DFT results

Crystal; Symmetry; Case; Method; Remark; Result
single Cu adatom on Ag(1 ML, pseudomorphic)/Pt(111); -; -; PBEsol; "the same calculation in r2SCAN+rVV10 missed its lab check on metal adatoms; the added element's arrangement is assumed"; adsorption energy from the free atom (negative if bound) -2.901 eV
polar orthorhombic (Pca21) ZrO2 with Y on 6.25% of the cation sites and compensating vacancies on 1.56% of the O sites; -; clamped to the polar phase's (111) plane at +1% biaxial strain, in its own lowest orientation, one quasi-random Zr30Y2O63 cell; HSE06 on r2SCAN+rVV10 geometries; not checked against measurements; "highest filled level relative to the polar Pca21 film's (aligned at the anions) 0.00 eV; lowest empty level relative to the polar Pca21 film's (aligned at the anions) 0.00 eV"
acac adlayer/Al3Sc(111) (Al/Sc termination); -; 1.16 nm² cell, acac: acetylacetonate; r2SCAN+rVV10//rev-vdW-DF2; "not checked against measurements; at best metastable in rev-vdW-DF2; a forced packing, past saturation"; mean formation energy per adsorbate (5.2 per nm², against CH4(g), H2O(g) and H2(g)) 5.32 eV
the gas-phase dissociative ionization e⁻ + EtCpH → EtCp⁺ + H + 2 e⁻; -; parent molecule: 1-ethylcyclopentadiene; PBE0-D3(BJ)//ωB97X-D3(BJ); a ground state's spin is unsure; thermochemical threshold energy at 0 K 11.09 eV
ordered Hf0.5Zr0.5O2; P-1; Ta substitutional on Zr (TaZr), alloy with ordered site occupancies; DD-RSH-CAM; this method missed its lab check on levels; "zero phonon line (hole capture at charge 0) 5.24 eV; relaxation energy (hole capture at charge 0) 0.98 eV; mean phonon energy (hole capture at charge 0) 82 meV; lower bound on the Huang Rhys factor (hole capture at charge 0) 11.9; classical barrier to nonradiative capture (hole capture at charge 0) 4.65 eV; emission peak if radiative (hole capture at charge 0) 4.26 eV"
gaseous MoO2H; -; name: hydridodioxomolybdenum; ωB97X-D3(BJ); -; zero-point energy 0.343 eV
initially clean GaAs(110) after adsorption of 3.0 Cl atoms per nm²; -; reaction Cl(g) → Cl(surface), 1.35 nm^2 surface supercell; rev-vdW-DF2//r2SCAN+rVV10; "r2SCAN+rVV10 missed its lab check on metals; a rebuilt layer, which a real surface needn't reach"; mean reaction energy (from zero up to this coverage) -3.14 eV
wurtzite ZnO; P63mc; Pt on Zn's site, charge +2, spin 1, about C3v symmetry, nucleus: Zn with 4 O at 1.92 to 2.07 Å, 3.04 Å from the atom with the most spin, mean of 3 alike; DD-PBE0 on HSE06 geometries; the ground state is unsure; "quadrupole coupling eQVzz/h of ⁶⁷Zn 30.4 MHz; net spin on the atom (in its Voronoi cell) -0.001 electrons"
the reaction HCN* → CN* + H* on Si-terminated tetragonal MoSi2(112); -; -; rev-vdW-DF2; "this method missed its lab check; the surface itself rearranges"; activation barrier from the adsorbed reactant 1.33 eV
silicon (100) surface in the 2×1 reconstruction with one chlorine atom at each end of every dimer; -; "etch step (*Si)2(*SiCl)SiCl → the surface without it + SiCl2(g) (SiCl2 leaving, with its neighbour's Cl; biaxially strained by -2%), supercell cross-section 1.14 nm²"; r2SCAN+rVV10; for the first to leave a perfect terrace; change in the cell's outward dipole (after the step, with any gaseous product gone, from the surface before the step) 0.06 e Å
gas-phase dissociation AlH(OiPr)⁺ → Al(OiPr)⁺ + H; -; -; ωB97M-V//ωB97X-D3(BJ); not checked against measurements; dissociation energy at 0 K 3.40 eV
Cu2ScSi2; I4/mmm; crystal structure from r2SCAN; PBEsol; -; mean Fermi velocity 7.26 ×10⁵ m/s
gas-phase ion-pair formation e⁻ + Si(NHSiMe3) → Si⁻ + NHSiMe3⁺ (rearranged) + e⁻; -; -; r2SCAN-D4//ωB97X-D3(BJ); not checked against measurements; thermochemical threshold energy at 0 K 8.74 eV
Hf0.5Zr0.5O2 (polar orthorhombic Pca2₁) doped with Y on 6.25% of the cation sublattice and charge-balanced by vacancies on 1.56% of O sites; -; (111) layer under equibiaxial strain of +3%, one Hf15Zr15Y2O63 special quasi-random cell, domain-wall-free switching through Pbcm with oxygen displaced across the cation layers; LDA; not checked against measurements; "switching barrier 170.6 meV per formula unit; energy of the reversed state relative to the start, with the dopants left in place -6.6 meV per formula unit; spontaneous polarization (half the charge switched along c) 73.2 μC/cm²"
amorphous indium gallium zinc oxide with an atomic ratio of In:Ga:Zn = 5:1:6; -; 6 Ga atoms, defect-free, melt-quenched sample 1; r2SCAN; "such values missed their lab check; a learned potential made the glass"; "mean size of the quadrupole coupling C_Q of ⁷¹Ga (over all) 18.5 MHz; mean size of the quadrupole coupling C_Q of ⁷¹Ga (over the 5 bonded to 4 O) 17.7 MHz"
gaseous TiCl4(NMe3); -; name: tetrachloro(trimethylamine)titanium; ωB97M-V//ωB97X-D3(BJ); -; "N 2p share of the orbital emptied by vertical ionization 46 %; Cl 3p share of the orbital emptied by vertical ionization 27 %; H 1s share of the orbital emptied by vertical ionization 14 %; C 2p share of the orbital emptied by vertical ionization 6 %; root-mean-square radius of the orbital emptied by vertical ionization 2.3 Å"
amorphous indium gallium zinc oxide with an atomic ratio of In:Ga:Zn = 2:1:3; -; "Zn atom (bonded to 4 O; 2.70 Å from the defect) at an O vacancy holding one H (charge -1; as H on metal; the missing O was bonded to 1 In, 2 Ga and 1 Zn; nearest metals Ga at 1.3 Å, In at 1.7 Å, Zn at 2.7 Å, Ga at 3.1 Å and Zn at 3.3 Å)"; r2SCAN; "not checked against measurements; a learned potential made the glass; metals trap two of the electrons, and in HSE06 such forms are almost never as stable as charge +1; without the cell's charged background, about 0.2 eV higher per unit of positive charge; with the core hole its sign may differ"; "initial-state Zn 1s binding-energy shift (relative to its element's mean in the defect-free film) 0.08 eV; initial-state Zn 1s binding-energy shift (relative to the same atom without the defect) 0.27 eV"
initially bare AlN(10-10), after replacing 4.3 N per nm² by 3 F each; -; 0.93 nm² cell; r2SCAN+rVV10; a rebuilt layer, which a real surface needn't reach; "mean Bader charge (added F bonded to 2 Al) -0.92 e; mean F-Al bond length (added F bonded to 2 Al) 1.824 Å"
splitting of chemisorbed COH into adsorbed CO and a hydrogen adatom on Si-terminated Mo3Si(110); -; -; r2SCAN+rVV10//rev-vdW-DF2; the same calculation in rev-vdW-DF2 missed its lab check; activation barrier from the adsorbed reactant 0.43 eV
β-Si3N4(0001) with 6.0 NH2 and 6.0 NH per nm²; -; "band of the rock of CH3 bonded to N (the 3rd highest in wavenumber of 4 such; one mode per cell) at the reacting site after the step N-H* + SiMe2(NMe2)2 → N-SiMe2(NMe2)* + HNMe2, 1.5 nm² cell"; PBEsol; "not checked against measurements; the product may have lower forms"; infrared intensity (per cell, field normal to the surface) 0.0 km/mol
the gas-phase dissociative electron attachment e⁻ + ZrCl(OMe)3 → ZrCl(OMe)2 + OCH3⁻; -; -; ωB97M-V//ωB97X-D3(BJ); not checked against measurements; thermochemical threshold energy at 0 K 3.38 eV
H2O2(ad) → 2 OH(ad) on Rh(111) (CH3C precoverage: 6.0 nm⁻²); -; cell cross-section 1.01 nm^2; harmonic transition-state theory on optB88-vdW//rev-vdW-DF2; the same calculation in rev-vdW-DF2 missed its lab check on clean surfaces' barriers; "log10 of the forward rate constant in s⁻¹ (200 °C) 12.1; log10 of the forward rate constant in s⁻¹ (300 °C) 12.3; log10 of the forward rate constant in s⁻¹ (400 °C) 12.4; log10 of the backward rate constant in s⁻¹ (300 °C, per site at unit coverages) -8.0"
gaseous GeF(OH)2; -; name: fluorodihydroxogermanium; binary-encounter-Bethe (BEB) theory on Hartree-Fock orbitals with an ωB97M-V threshold; not checked against measurements; "electron-impact ionization rate coefficient (Maxwellian electrons, kT = 2 eV) 8.3e-17 m³/s; electron-impact ionization rate coefficient (Maxwellian electrons, kT = 3 eV) 7.3e-16 m³/s; electron-impact ionization rate coefficient (Maxwellian electrons, kT = 5 eV) 5.7e-15 m³/s; electron-impact ionization rate coefficient (Maxwellian electrons, kT = 10 eV) 3.6e-14 m³/s"
elementary step SiCl* → Cl* + Si* on C54-TiSi2(111) with Si termination; -; -; harmonic transition-state theory on rev-vdW-DF2; this method missed its lab check on barriers; "log10 of the forward rate constant in s⁻¹ (200 °C) 8.3; log10 of the forward rate constant in s⁻¹ (300 °C) 9.1; log10 of the forward rate constant in s⁻¹ (400 °C) 9.7"